A nearest-neighbor N_{O}–H_{i} pair in monoclinic HfO2 (3-fold Hf-coordinated O site, mean distance 2.08 Å, total magnetic moment 0 μB for q = +2 and 1 μB for q = +1) was studied in HISS (remark: a lower electronic state was found; one charge is never the lowest (negative U); such values missed their lab check), where its vertical emission energy for radiative capture of an electron by the defect in charge state +2 equals 0.17 eV.